{"compound": "rhombohedral HgZn4SeTe4", "space_group": "R3m", "method": "GGA-PBEsol", "remark": "without LO-TO splitting", "ω_max(Γ) [cm-1]": 217}
{"compound": "orthorhombic Ta3W3Mo2", "space_group": "Immm", "method": "GGA-PBEsol", "remark": "without LO-TO splitting", "ω_max(Γ) [cm-1]": 242}